We ran DFT-PBEsol on Ti<sub>3</sub>Tc<sub>2</sub>Sn (P-3m1) and found that its incompressibility is 180 GPa.
We ran DFT-r2SCAN on Ti<sub>4</sub>CrC<sub>4</sub> (I4/m) and found that its incompressibility is 200 GPa.